DFT results

r2SCAN+rVV10 gives Co2FeRuS5 in I-4 a magnetization M of 0.08 μ_B/atom.
r2SCAN+rVV10 gives IrSF in C2/m a magnetization M of 0.00 μ_B/atom.
DFT (r2SCAN) predicts that Ga4Si in Pmma has a magnetization M of 0.00 μ_B/atom.
r2SCAN+rVV10 gives 1T-GeS2 in P-3m1 a magnetization M of 0.00 μ_B/atom.
DFT (r2SCAN) predicts that orthorhombic C2NF3 in Pnma has a clamped-ion permittivity ε_∞ computed with the r2SCAN functional of 1.75.
DFT (r2SCAN) predicts that rhombohedral TiMoC2 in R-3m has a modulus of elasticity in shear of 211 GPa and a Young's modulus of 516 GPa.
DFT (r2SCAN) gives monoclinic Ba2SrAl2N4 in P21/c a formation energy per atom of -1.15 eV atom⁻¹.
r2SCAN+U gives monoclinic CuCd4O5 in C2/m a mass density of 6.86 g/cm³.
r2SCAN, by a search for non-collinear orders gives rhombohedral Ca2Fe6O11 in R-3m a net magnetic moment (non-collinear calculation) of 0.00 μB per formula unit.
DFT (r2SCAN) gives monoclinic Au2IrO3 in P2 a cell volume per atom of 13.4 A^3/atom.
DFT (r2SCAN) gives monoclinic GeV2O7 in C2/c a mass density of 4.83 g/cm³, a decomposition energy ΔE_d (compound minus competing phases) of 43 meV atom⁻¹ and an E_coh of 5.55 eV atom⁻¹.
r2SCAN+rVV10 predicts that monoclinic FeHfZrS5 in P2/c has a largest local moment of 3.07 μ_B, a net magnetization of 0.00 T, an absolute spin polarisation at the Fermi level of 0.00 % and a magnetic energy difference ΔE = E_other − E_FM (lowest-energy other order) of -168 meV per magnetic atom.
r2SCAN+U gives monoclinic Cd2FeOsO6 in P21/c a modulus of elasticity in shear of 77 GPa and a Young's modulus of 205 GPa.
DFT (r2SCAN) gives BaZnSnSe4 in Pnnm a mass density of 4.93 g/cm³, a decomposition energy ΔE_d (compound minus competing phases) of -12 meV atom⁻¹ and an E_coh of 3.56 eV atom⁻¹. When BaZnSnSe4 (orthorhombic) is measured, the density is 5.081 g/cm³ (calculated from X-ray cell).
r2SCAN+rVV10 predicts that monoclinic Sn2MoTe5 in Cm (remark: the magnetic order is undecided) has a largest local moment of 1.18 μ_B, a net magnetization of 0.03 T, an absolute spin polarisation at the Fermi level of 2 % and a magnetic energy difference ΔE = E_other − E_FM (lowest-energy other order) of -11 meV per magnetic atom.
r2SCAN+U+rVV10 predicts that triclinic NiSbO(PO4) in P-1 (remark: the magnetic order is undecided) has a largest local moment of 1.70 μ_B, a net magnetization of 0.24 T and a magnetic energy difference ΔE = E_other − E_FM (lowest-energy other order) of 0.0 meV per magnetic atom.